Calculated properties

According to r²SCAN, a neutral Ba vacancy in BaNi6B4 (P-3m1) (Ba-rich) (remark: Another defect let the crystal relax to a form that is 40 meV per atom lower, so the crystal is unstable at 0 K, and these numbers are for the undistorted form) has a formation energy of 3.29 eV. At the r2SCAN+rVV10 level, the neutral As vacancy in tetragonal CuSbAs2 (I-42d, tetragonal) (As-rich conditions) shows a formation energy of 0.42 eV. At the r²SCAN level, the neutral Mo vacancy in kappa-phase Zr9Mo4O3 (Wyckoff position 2a at (0, 0, 0), Mo-rich limit) shows a formation energy of 2.87 eV. At the r²SCAN level, the neutral Ag vacancy in cubic Ca3Ag8 (Im-3m, cubic) (Wyckoff site 24h, x = 0, y = 0.34, z = 0.34, silver-rich growth) shows a formation energy of 0.77 eV. At the r²SCAN level, the neutral In vacancy in antiperovskite Dy3InN (In-rich conditions) shows a formation energy of 4.77 eV. At the r2SCAN+rVV10 level, the neutral La vacancy in tetragonal LaCuSb2 (P4/nmm, tetragonal) (La-rich conditions) shows a formation energy of 4.98 eV. According to r²SCAN, the neutral Cu vacancy in L10 CuAu (Cu-rich conditions) has a formation energy of 0.49 eV. According to r²SCAN, the neutral Co vacancy in monoclinic CoGe (Wyckoff 2c, x = 0, y = 0, z = 0.5, cobalt-rich) has a formation energy of 0.47 eV. According to r²SCAN, a neutral Fe vacancy in Fe3PtN (Pm-3m) (Fe-rich) has a formation energy of 0.79 eV. According to r2SCAN+rVV10, the neutral Te vacancy in orthorhombic Y2MoTe3O12 (Pnma, orthorhombic) (Wyckoff 8d, x = 0.17, y = 0.59, z = 0.73, tellurium-rich growth) has a formation energy of 5.77 eV. According to r²SCAN, the neutral In vacancy in Ruddlesden–Popper BaLa2In2O7 (In-rich conditions) has a formation energy of 8.09 eV. According to r²SCAN, the neutral Ca vacancy in orthorhombic Ca5Ir (Pnma, orthorhombic) (Wyckoff 8d, x = 0.19, y = 0.57, z = 0.86, calcium-rich growth) has a formation energy of 1.08 eV.